DFT results

Crystal	Space group	System	Theory	Remark	Result	observed
HfZrGeSiO8	I-4	-	DFT (PBE)	-	compression modulus 215 GPa	-
GaB5As6	Cm	neutral B vacancy (site 3 of 5), 36-atom cell, from the pure elements	r2SCAN meta-GGA	doubtful: it includes the strain energy of another functional's geometry	ΔEf 1.40 eV	-
Pd4AgCuIn2	Pm	-	r2SCAN meta-GGA	-	density of states within about 0.4 eV of the Fermi energy 0.318 states/eV per atom	-
BaSrHf2O6	Cmmm	-	r2SCAN meta-GGA	-	transverse acoustic velocity vT in polycrystalline form 3.621 km/s; elastic Debye temperature θD 493.5 K	-
HfZrN2	P-1	P-on-N substitution (P_N) (next to 4 Hf and 2 Zr), 1 in 16	DFT (PBE)	-	unit cell dimension a 3.266 angstrom; cell length b 5.652 angstrom; unit-cell parameter c 5.672 angstrom; mean dopant-site bond length (CN = 6) 2.452 angstrom; volume change per atom 3.264 %	-
MnAu2	I4/mmm	neutral antisite Au on the Mn sublattice (Au_Mn), 27-atom cell	DFT (PBE)	-	average outward breathing displacement of the defect's nearest neighbours 0.041 angstrom; greatest distance moved by any host atom 0.052 angstrom	-
Mn2PAs	Pmc21	(010) surface, 11.8 Å film	DFT (PBEsol)	-	work function 3.78 eV	-
delta′-NbN	P63/mmc	(10-10) surface, 10.2 Å film	DFT-LDA	-	⟨dNN⟩ 2.139 angstrom; film thickness (nucleus to nucleus) 8.971 angstrom; min. internuclear distance 2.105 angstrom	-
KNaTe	Pnma	-	PET-OMat-S (machine-learned potential)	-	ΔHf -1.02 eV per atom	-
MgZnBr4	C2/m	sheet, 1 layer	HSE06@PBE	-	calculated direct gap Eg,dir 4.832 eV	-
AlRu	R-3m	-	DFT (PBE)	-	ρλ figure of merit for c-axis transport 5.612 10⁻¹⁶ Ω m²	-
(0 1 0) MgZnO2 surface	Cmmm	11.7 Å film	DFT (PBE)	-	work function 5.08 eV	-
Sb4Se3SI4	Pm	-	SevenNet-0+D3(BJ) (machine-learned potential)	-	V/N 30.6 Å3/atom	-
2H-MoTe2	-	S-on-Te substitution (S_Te), 1 in 16	rev-vdW-DF2	-	calculated maximum gap around the Fermi energy 0.661 eV; calculated energy separation between the highest filled and lowest empty states 0.661 eV	undoped MoTe2 (P63/mmc): band gap 1.0 eV (single crystal, resistivity versus temperature)
Cs2SnPbI6	Pmn2_1	-	revPBE	doubtful: it includes the strain energy of another functional's geometry	E_mix (ref. CsPbI3 and CsSnI3, both Pnma) 0.116 meV atom⁻¹	-
ZrNi	-	(010) film, about 10 Å thick, with Ti for the outermost Zr	DFT (PBEsol)	-	work function 3.41 eV	-